Simulation summary

MACE-MPA-0 (machine-learned potential) run on monoclinic PdNa2O3 in C2/m finished: lowest optical-branch frequency at the BZ center (negative for an imaginary mode) = 116.7 1/cm
AM05 run on cubic LiBC4N4 (lithium tetracyanoborate) in P-43m (remark: doubtful) finished: harmonic average of the effective mass of holes over crystal directions = 3.368 m_0
r2SCAN+D3(BJ) run on trigonal SnHf2S4Se2 in P3m1, (0001) plane strained biaxially by +0.75% finished: energy at which optical absorption first reaches 10 per micrometre = 2.179 eV, reflectance at 589 nm = 33.08 %, refractive index at a wavelength of 589 nm = 3.671, imaginary refractive index (589 nm) = 0.352, refractive index at a wavelength of 193 nm = 2.514, imaginary refractive index (193 nm) = 1.884
PET-MAD-S 1.6 (machine-learned potential) run on rhombohedral ordered Mg0.8Hg0.2Te in R-3m finished: enthalpy of formation = -0.79 eV per atom
r2SCAN run on trigonal PtCo6Ge4 in P3m1, (0001) plane strained biaxially by +3% (remark: doubtful: this method may have relaxed the cell to another structure than the given one) finished: mean atomic volume = 13.2 Å^3/atom
TM run on tetragonal Al5Cu3NiRh in P4mm finished: DOS near EF (about ±0.2 eV) = 0.318 states/eV per atom
LDA run on trigonal Sn3Pb3S4Se2 in P3m1 (remark: doubtful: the gap is so narrow that the bands may be inverted) finished: harmonic average of the effective mass of holes over crystal directions = 0.168 m_0
HSE12s run on orthorhombic Zn4Pd3CuBa2 in C222 finished: mean atomic volume = 21.8 Å^3/atom